DFT results

We ran PBE0-D3(BJ) on the gas-phase reaction WOCl4(thf) → WOCl4 + THF (thf: tetrahydrofuran) and found that its W-O distance to the leaving ligand in the reactant is 2.365 Å, its total Wiberg-Mayer bond order to the leaving ligand is 0.21, its relaxed force constant of the bond that breaks is 63 N/m, its Bader charge on the leaving ligand in the reactant is 0.05 e and its electronic dissociation energy to unrelaxed fragments is 108 kJ/mol.
We ran PBE0-D3(BJ) on the gas-phase reaction W(OH)5 → W(OH)4 + OH and found that its W-O distance to the leaving ligand in the reactant is 1.918 Å, its total Wiberg-Mayer bond order to the leaving ligand is 0.88, its relaxed force constant of the bond that breaks is 345 N/m, its Bader charge on the leaving ligand in the reactant is -0.58 e and its electronic dissociation energy to unrelaxed fragments is 504 kJ/mol.